At the HSE06 hybrid DFT level, Ba3Dy2O6 (R-3c) shows a density of 7.04 g/cm^3 and a ΔE vs. competing phases of 26 meV per atom.

At the r2SCAN meta-GGA level, Eu2InC (Cmcm) shows a volume per atom of 24.2 Å3/atom.

According to DD-r2SCANH with spin-orbit coupling, Sr2InTaO6 (P21/c, no. 14) has a smallest vertical gap relative to the band gap E_g, both from DD-r2SCANH of 0.14 eV.

According to r2SCAN+U+rVV10, MoBrCl3 (P-1, no. 2) has a largest site-resolved magnetic moment of 1.43 μB, a spontaneous magnetization of 0.00 T and a ferromagnetic stabilization energy relative to the lowest competing magnetic order of -3 meV per magnetic atom.

At the G₀W₀@r2SCAN, before the exciton level, tetragonal CaWO4 shows a computed G0W0 band gap without excitonic effects of 6.57 eV.

According to r2SCAN+rVV10, LuCuCl4 (I41/a, no. 88) has an enthalpy of formation of -1.91 eV atom⁻¹.

At the HSE06 hybrid DFT level, Pd3Se5Cl (P-1) shows a computed band-gap energy of 1.28 eV.

According to HSE06 hybrid DFT, CsMgP (P4/nmm, no. 129) has a computed band-gap energy of 1.97 eV.

At the r2SCAN+U+rVV10 level, KVBr3 (P63/mmc, no. 194) shows an enthalpy of formation of -1.51 eV atom⁻¹.

According to r2SCAN+rVV10, Ra2Bi4O7I2 (P1, no. 1) has a density of 7.85 g/cm^3 and a cohesive energy E_c of 4.13 eV atom⁻¹.

At the r2SCAN+rVV10 level, Na2CaCl4 (P4122, no. 91) (spin polarization neglected) shows a computed smallest valence-to-conduction band separation at the same k-point of 5.99 eV.

At the r2SCAN+U level, CsAgFeF6 (C2/c, no. 15) shows a largest site-resolved magnetic moment of 4.02 μB, a spontaneous magnetization of 0.00 T and a ferromagnetic stabilization energy relative to the lowest competing magnetic order of -44 meV per magnetic atom.